DFT results

Measurements on MnB (Pnma) find a saturation moment per atom of 0.96 μB (0 K). When FeB-type MnB in Pnma is calculated with r2SCAN, the net magnetization is 1.0 μ_B/atom.

We ran r2SCAN on Fe2Ni in Cmme and found that its net magnetization is 2.0 μ_B/atom.

We ran TPSS on WTi2VO8 in C222 and found that its net magnetization is 0.2 μ_B/atom.

When a film with its surfaces parallel to the (0001) planes of MgO (thickness ~11 Å, Ni replacing the outermost Mg atoms) is calculated with PBE, the net magnetization is 0.4 μ_B/atom.

We ran revPBE on the (110) surface of TiCo2Mn in Fm-3m (4.0 Å film) (remark: doubtful) and found that its net magnetization is 0.9 μ_B/atom.

We ran PBEsol on VTaC₂ in Pmm2 and found that its net magnetization is 0.0 μ_B/atom.

We ran PBE on a film with its surfaces parallel to the (10-10) planes of Fe₂Cr (parent-cubic {211} orientation, thickness of about 10 Å, with replacement of the outermost iron by nickel) (remark: doubtful) and found that its net magnetization is 0.8 μ_B/atom.

When TaVO₄ in Pmma is calculated with PBEsol, the net magnetization is 0.3 μ_B/atom.

When the (010) surface of Co2AgCu in Cm (5.2 Å film) is calculated with PBEsol, the net magnetization is 0.9 μ_B/atom.

When CoFe₃(010) in Cmmm (5.9 Å thick) is calculated with PBEsol, the net magnetization is 2.4 μ_B/atom.

We ran PBE on ZnMnTe₂(10-10) in P-3m1 (7.1 Å thick) and found that its net magnetization is 1.2 μ_B/atom.

When Co(111) in Fm-3m (10.2 Å thick) is calculated with LDA, the net magnetization is 1.6 μ_B/atom.

When the (110) surface of TiCo in Pm-3m (10.4 Å film) is calculated with PBEsol (remark: doubtful), the net magnetization is 0.0 μ_B/atom.

We ran revTPSS on GaTiO₃ in R3c and found that its net magnetization is 0.2 μ_B/atom.

When VNiSi in F-43m is calculated with PBE, the net magnetization is 0.3 μ_B/atom.

When the (11-20) surface of RhCo in P-6m2 (6.5 Å film) is calculated with PBEsol, the net magnetization is 1.3 μ_B/atom.

When a nanosheet of VTa₂S₆ is calculated with r2SCAN, the net magnetization is 0.3 μ_B/atom.

We ran PBE on AlCoNi(110) in F-43m (3.9 Å thick) and found that its net magnetization is 0.6 μ_B/atom.

When CrMoSi₂ in P2₁ is calculated with LDA, the net magnetization is 0.3 μ_B/atom.

We ran r2SCAN on Ni₂Co₂V₄Si₃Ge in Fmm2 and found that its net magnetization is 0.2 μ_B/atom.

When NiCoFe₂ in Cm is calculated with PBE, the net magnetization is 1.9 μ_B/atom.

When a film with its surfaces parallel to the (101) planes of Fe₂BaAs₂ (thickness ~8 Å, P replacing the outermost As atoms) is calculated with PBE (remark: doubtful: the cells may be in different spin or electronic states, so their differences needn't come from the stated change), the net magnetization is 0.3 μ_B/atom.

Measurements on FeCo (ordered CsCl type, Pm-3m) find a saturation moment per atom of 2.5 μB (298 K, atomically ordered, approximate value). When FeCo in Cmmm is calculated with PBEsol, the net magnetization is 2.1 μ_B/atom.

When a film with its surfaces parallel to the (100) planes of FeMgF₄ (~10 Å slab cut parallel to {110} of the tetragonal parent structure, with Cl occupying the outermost F sites) is calculated with PBEsol, the net magnetization is 0.7 μ_B/atom.